DFT results

Q: What does PET-OMAD-S (machine-learned potential) give for Zr₂TiVN₄ [R3m, rhombohedral]?
A: The B0 is 256 GPa.

Q: What does HSE06 give for Al2Si2S5O [Cm]?
A: The B0 is 84 GPa.

Q: What does SevenNet-0 (machine-learned potential) give for RbMgRhCl₆ [P312, trigonal]?
A: The B0 is 18 GPa.

Q: What does PBEsol give for ordered Mg₀.₅Zn₀.₅TiO₃ [R3, rhombohedral]?
A: The B0 is 181 GPa.

Task: estimate the MACE-MPA-0 (machine-learned potential) result for V2AgGa [P21/m].
Answer: B0 121 GPa

Task: estimate the PET-OMat-S (machine-learned potential) result for Zr₂GaSe₃S [C2/m, monoclinic].
Answer: B0 32 GPa

Task: estimate the PET-MAD-S 1.6 (machine-learned potential) result for Nb₁₀AgAu [C2/m, monoclinic].
Answer: B0 146 GPa

Task: estimate the SevenNet-l3i5 (machine-learned potential) result for Cs₂PdH₄ [I4/mmm, tetragonal].
Answer: B0 10 GPa

Q: What does EAM (force field) give for PtCoNiCu₃ [Cm, monoclinic]?
A: The B0 is 166 GPa.

Q: What does PET-OMat-S+D3(BJ) (machine-learned potential) give for ZrBrCl [P2₁/m, monoclinic]?
A: The B0 is 36 GPa.

Task: estimate the PBEsol result for Ca3ZnN [Pm-3m].
Answer: B0 51 GPa

Q: What does PET-OMAD-S (machine-learned potential) give for La₃Pt₄Zn₂Cd₂ [Imm2, orthorhombic]?
A: The B0 is 91 GPa.

Q: What does SevenNet-l3i5 (machine-learned potential) give for Sr2Mn4SiGe3 [Amm2] (remark: doubtful: it relaxed to a cell whose proportions differ from the given one's by over 8%)?
A: The B0 is 55 GPa.

Task: estimate the PBEsol result for Sr2YScAg2S2Se4 [C2/m].
Answer: B0 57 GPa

Q: What does MACE-MPA-0 (machine-learned potential) give for Mn₂Co₅RhAl₈ [I4/mmm, tetragonal]?
A: The B0 is 151 GPa.

Q: What does SevenNet-0 (machine-learned potential) give for Cu₇Ag [P-6m2, hexagonal]?
A: The B0 is 136 GPa.

Q: What does r²SCAN give for Zr₆Al₂P [P-62m, hexagonal]?
A: The B0 is 119 GPa.

Task: estimate the MACE-MPA-0 (machine-learned potential) result for ordered B₂CSe₀.₂₅S₀.₇₅ [C2, monoclinic].
Answer: B0 199 GPa

Task: estimate the HSE06 result for ordered Al₀.₇₅Ga₀.₂₅P₀.₇₅Sb₀.₂₅ [Amm2, orthorhombic].
Answer: B0 79 GPa

Task: estimate the PBEsol result for Zr₂Rh₂In [P4/mbm, tetragonal].
Answer: B0 156 GPa

Q: What does PET-OMat-S (machine-learned potential) give for NiPd₅C₂ [C2, monoclinic]?
A: The B0 is 153 GPa.

Q: What does PET-OMat-S+D3(BJ) (machine-learned potential) give for ZrICl [Cm, monoclinic]?
A: The B0 is 28 GPa.

Task: estimate the PBEsol result for AuAsTe [P2₁/c, monoclinic].
Answer: B0 52 GPa

Task: estimate the PBEsol result for SrY₃In₂ [Pmc2₁, orthorhombic].
Answer: B0 45 GPa